Compound, System, Functional, Result
transition state for diffusion of H into the stepped Mo(321) surface, "H at 1.8 at./nm², between its strongest binding sites on the surface and within 2.15 Å below it", rev-vdW-DF2, maximum displacement of the host atoms 0.22 Å; lattice distortion energy of the host 0.33 eV
interstitial hydrogen beneath the stepped Ru(10-15) surface, "1.0 H/nm², most stable site at depth ≤ 2.15 Å", rev-vdW-DF2, maximum displacement of the host atoms 0.09 Å; lattice distortion energy of the host 0.13 eV
O(ads) on the Si-terminated (111) face of CoSi2, "weakest-bound O at 4.0 atoms/nm² (2/cell), most stable site, others still adsorbed", rev-vdW-DF2, greatest distance moved by a host atom under the combined influence of the cell's O atoms 0.72 Å; elastic energy stored in the cell's host lattice by all its oxygen atoms 1.21 eV
oxygen interstitial in the subsurface region of Rh(111), "least strongly bound atom of the O adlayer (10.6 nm⁻², 6 per cell), lowest-energy site at a depth of up to 2.15 Å, other adatoms remaining on the surface", rev-vdW-DF2, greatest distance moved by a host atom under the combined influence of the cell's O atoms 0.72 Å; elastic energy stored in the cell's host lattice by all its oxygen atoms 2.59 eV
surface-bound atomic oxygen on iridium (111), "1.7 O/nm², most stable site", rev-vdW-DF2, maximum displacement of the host atoms 0.09 Å; lattice distortion energy of the host 0.20 eV
subsurface interstitial B under the Ni/Si-terminated NiSi(111) surface, "axes b < a < c, 1.3 B atoms/nm², most stable site up to 2.15 Å deep", rev-vdW-DF2, maximum displacement of the host atoms 0.40 Å; lattice distortion energy of the host 0.64 eV
N(ads) on the Al-terminated (100) face of RuAl, "weakest-bound N at 9.8 atoms/nm² (7/cell), most stable site, others still adsorbed", rev-vdW-DF2, greatest distance moved by a host atom under the combined influence of the cell's N atoms 0.46 Å; elastic energy stored in the cell's host lattice by all its nitrogen atoms 5.13 eV
subsurface B interstitial at the Si-terminated TaSi2(10-12) surface, "B coverage of 1.0 atoms/nm², most favorable site 2.15 to 4.3 Å beneath the surface", rev-vdW-DF2, maximum displacement of the host atoms 0.54 Å; lattice distortion energy of the host 1.26 eV